{"compound": "HfCoIn₅", "space_group": "P4/mmm, tetragonal", "system": "neutral vacancy on the indium sublattice (VIn) (11-fold site), 28 atoms per supercell", "method": "r2SCAN", "average nearest-neighbor outward relaxation at the defect site [Å]": -0.143, "largest atomic shift in the host crystal [Å]": 1.393}
{"compound": "BaAuGa", "space_group": "P213", "system": "neutral Ga vacancy, 24-atom cell", "method": "PBEsol", "average nearest-neighbor outward relaxation at the defect site [Å]": -0.719, "largest atomic shift in the host crystal [Å]": 0.721}